Computed values

At the r2SCAN+rVV10 level, Mn2TlAsSe (space group I4mm) shows a formation energy of -0.55 eV/atom.
According to r2SCAN+rVV10, lanthanum thorium thallium antimonide (La2Th2TlSb3) (space group P4/mmm, No. 123) has a formation energy of -1.06 eV/atom.
At the r2SCAN level, TiCo2Ni (space group P4/mmm) shows a formation energy of -0.27 eV/atom.
At the r2SCAN level, copper gold niobium sulfide (CuAu2NbS4) (space group P-42m, No. 111) shows a formation energy of -0.51 eV/atom.
According to r2SCAN, CaNiGe (space group Pnma) has a formation energy of -0.54 eV/atom.
At the r2SCAN level, potassium telluride (K2Te3) (space group C2/c, No. 15) shows a formation energy of -0.87 eV/atom.
At the r2SCAN level, beryllium uranium oxide (BeUO4) (space group I41/amd, No. 141) shows a formation energy of -3.09 eV/atom.
At the r2SCAN level, NaLaRhH5 (space group P4/nmm) shows a formation energy of -0.51 eV/atom.
According to r2SCAN, BiAc2Po (space group P4/mmm, No. 123) has a formation energy of -1.40 eV/atom.
According to r2SCAN+rVV10, CaSb2O4 (space group C2/m, No. 12) has a formation energy of -2.06 eV/atom.
At the r2SCAN+rVV10 level, cesium rubidium gold chloride (Cs4RbAu2Cl3) (space group Amm2, No. 38) shows a formation energy of -1.51 eV/atom.
At the r2SCAN+rVV10 level, barium zinc silicide (BaZnSi) (space group P63/mmc, No. 194) shows a formation energy of -0.47 eV/atom.
According to r2SCAN, the Ca-Mg-Cu compound CaMg2Cu2 (space group I4/mmm, No. 139) has a formation energy of -0.06 eV/atom.
At the r2SCAN+rVV10 level, potassium sodium thallium chloride (KNaTl2Cl6) (space group R3, No. 146) shows a formation energy of -1.53 eV/atom.
At the r2SCAN+rVV10 level, cesium scandium indium telluride (CsScIn4Te8) (space group C2/m, No. 12) shows a formation energy of -0.72 eV/atom.
At the PBE level, the Y-Rh-Au compound Y2RhAu (space group Fm-3m, No. 225) shows a formation energy of -0.83 eV/atom.
At the r2SCAN+rVV10 level, the Y-Ga-Al compound YGaAl (space group P-6m2, No. 187) shows a formation energy of -0.66 eV/atom.
At the r2SCAN level, scandium magnesium niobium carbide (ScMg2NbC) (space group P3m1, No. 156) shows a formation energy of -0.35 eV/atom.
According to r2SCAN+D4, H3O4N (space group R3, No. 146) has a formation energy of -0.72 eV/atom.
According to r2SCAN+rVV10, NbSCl (space group R3m, No. 160) has a formation energy of -1.46 eV/atom.
According to PBEsol, the Y-Os-Be compound Y2Os3Be (space group R-3m, No. 166) has a formation energy of -0.23 eV/atom.
According to r2SCAN+rVV10, platinum aluminum silicide (Pt2Al3Si) (space group Pn-3m, No. 224) has a formation energy of -0.86 eV/atom.
At the vdW-DF3-opt2 level, InOI (space group Cmcm, No. 63) shows a formation energy of -1.13 eV/atom.
According to r2SCAN, Li4O3H3Cl (space group P21/m, No. 11) has a formation energy of -1.73 eV/atom.